We ran r²SCAN on Pd4Au3Sn2 [C2/m, No. 12] and found that its bare conduction-electron plasma energy E_p is 6.09 eV, its minimum unscreened ħω_p over polarizations is 4.81 eV, its plasmonic quality factor −ε_1/ε_2 at 633 nm is 0.58, its percentage of solar radiation absorbed by an opaque slab is 34 %, its daylight transmittance of a 10 nm film is 37 % and its hyperbolic bandwidth is 0.00 eV. We ran r²SCAN on Na2CaP2O7 [P-1, No. 2] and found that its density-of-states mass of conduction electrons is 0.53 m_e, its CB effective density of states at 300 K is 9.8e+18 per cm³, its energy distance from the lowest conduction band to the next is 1.96 eV, its m_h* is 20 m_e, its m_h* (DOS) is 22 m_e and its N_V (300 K) is 2.5e+21 per cm³.